[r2SCAN+rVV10] Al3B3N5P [Amm2]: calculated minimum direct band gap = 1.838 eV
[GGA-PBE] Zn5Se2Te3 [Cm]: calculated minimum direct band gap = 0.861 eV
[GGA-PBE] Ge2SnTiO6 [P4/mmm]: calculated minimum direct band gap = 1.874 eV
[SCAN] In2Al3P5 [Imm2], +1% biaxial strain in the (100) plane: calculated minimum direct band gap = 1.514 eV
[HSE06@PBE] Ba4TeSe3 [Pm-3m]: calculated minimum direct band gap = 2.592 eV
[GW (G0W0 from PBE)] RbPb2PBr2 [P-6m2], biaxially strained by +2% in the (0001) plane, cell otherwise fixed: calculated minimum direct band gap = 0.518 eV
[HSE06@PBE] AlB7N8 [Cm]: calculated minimum direct band gap = 3.742 eV
[PBE+U] tin strontium titanium oxide (SnSrTi2O6) [P4mm]: calculated minimum direct band gap = 2.583 eV